We ran strained cells' levels (r2SCAN, without spin-orbit coupling) on tetragonal ZnBeO$_{2}$ (I$\bar{4}$2d) (temperature: 300, bands: hse06, carriers: electrons, doping: 19) and found that its deformation potential constant E$_{1}$ for electrons is 4.6 eV.
When monoclinic As$_{2}$TeSe$_{2}$ (C2/m) is calculated with strained cells' levels (r2SCAN, without spin-orbit coupling), the deformation potential constant E$_{1}$ for electrons is 4.2 eV.
When tetragonal Ga$_{4}$SnSb$_{2}$Te (I$\bar{4}$2m) is calculated with strained cells' levels (r2SCAN, without spin-orbit coupling), the deformation potential constant E$_{1}$ for electrons is 8.0 eV.
When monoclinic Lu$_{2}$UO$_{6}$ (P2/c) (temperature: 900, bands: hse06, carriers: electrons, doping: 19) is calculated with strained cells' levels (r2SCAN, without spin-orbit coupling), the deformation potential constant E$_{1}$ for electrons is 1.0 eV.
We ran strained cells' levels (r2SCAN, without spin-orbit coupling) on orthorhombic BaIn$_{2}$Te$_{2}$S$_{2}$ (Cccm) and found that its deformation potential constant E$_{1}$ for electrons is 1.5 eV.
We ran strained cells' levels (r2SCAN, without spin-orbit coupling) on NbTe4Br (C2/c) and found that its deformation potential constant E$_{1}$ for electrons is 2.1 eV.
When rhombohedral ZnGaAsS (R3m) is calculated with strained cells' levels (r2SCAN, without spin-orbit coupling), the deformation potential constant E$_{1}$ for electrons is 6.9 eV.
When chalcopyrite ZnGeP$_{2}$ (I$\bar{4}$2d) is calculated with strained cells' levels (r2SCAN, without spin-orbit coupling), the deformation potential constant E$_{1}$ for electrons is 2.8 eV.
We ran strained cells' levels (r2SCAN, without spin-orbit coupling) on monoclinic MgHg$_{2}$Te$_{3}$ (Cc) and found that its deformation potential constant E$_{1}$ for electrons is 4.8 eV.
When CoSbS (P213) is calculated with strained cells' levels (r2SCAN, without spin-orbit coupling), the deformation potential constant E$_{1}$ for electrons is 2.0 eV.
We ran strained cells' levels (r2SCAN, without spin-orbit coupling) on rhombohedral BiSb$_{3}$Te$_{6}$ (R3m) and found that its deformation potential constant E$_{1}$ for electrons is 3.9 eV.
When orthorhombic AgInS$_{2}$ (temperature: 600, bands: hse06, carriers: electrons, doping: 19) is calculated with strained cells' levels (r2SCAN, without spin-orbit coupling), the deformation potential constant E$_{1}$ for electrons is 4.1 eV.
When cerussite (PbCO$_{3}$) (Pnma) is calculated with strained cells' levels (r2SCAN, without spin-orbit coupling), the deformation potential constant E$_{1}$ for electrons is 3.3 eV.
When Cd4TeSe3 (Pmm2) is calculated with strained cells' levels (r2SCAN, without spin-orbit coupling), the deformation potential constant E$_{1}$ for electrons is 4.2 eV.
When orthorhombic Ba$_{4}$In$_{6}$O$_{13}$ (Iba2) is calculated with strained cells' levels (r2SCAN, without spin-orbit coupling), the deformation potential constant E$_{1}$ for electrons is 2.7 eV.
When orthorhombic CuGePS (Pca2$_{1}$) (temperature: 600, bands: hse06, carriers: electrons, doping: 19) is calculated with strained cells' levels (r2SCAN, without spin-orbit coupling), the deformation potential constant E$_{1}$ for electrons is 2.7 eV.
We ran strained cells' levels (r2SCAN, without spin-orbit coupling) on AgBe2GaTe4 (I-42m) and found that its deformation potential constant E$_{1}$ for electrons is 0.5 eV.
When tetragonal ordered BeSn$_{0.5}$Ge$_{0.5}$Sb$_{2}$ (I$\bar{4}$) is calculated with strained cells' levels (r2SCAN, without spin-orbit coupling), the deformation potential constant E$_{1}$ for electrons is 1.0 eV.
We ran strained cells' levels (r2SCAN, without spin-orbit coupling) on rhombohedral Ga$_{3}$O$_{3}$(AsO$_{4}$) (R3m) and found that its deformation potential constant E$_{1}$ for electrons is 7.5 eV.
When tetragonal AgHg$_{2}$AlSe$_{4}$ (I$\bar{4}$2m) is calculated with strained cells' levels (r2SCAN, without spin-orbit coupling), the deformation potential constant E$_{1}$ for electrons is 4.7 eV.
We ran strained cells' levels (r2SCAN, without spin-orbit coupling) on SrP3 (C2/m) and found that its deformation potential constant E$_{1}$ for electrons is 2.9 eV.
We ran strained cells' levels (r2SCAN, without spin-orbit coupling) on monoclinic BaSnI$_{4}$ (P2/c) and found that its deformation potential constant E$_{1}$ for electrons is 1.4 eV.
We ran strained cells' levels (r2SCAN, without spin-orbit coupling) on Rb2HgSnTe4 (I-42m) (temperature: 600, bands: hse06, carriers: electrons, doping: 19) and found that its deformation potential constant E$_{1}$ for electrons is 1.2 eV.
When monoclinic Hg$_{3}$SeF$_{4}$ (Cc) is calculated with strained cells' levels (r2SCAN, without spin-orbit coupling), the deformation potential constant E$_{1}$ for electrons is 0.8 eV.